SnTaS2 in P-6m2 was studied in DFT-r2SCAN, where its ΔEf equals -0.94 eV atom⁻¹.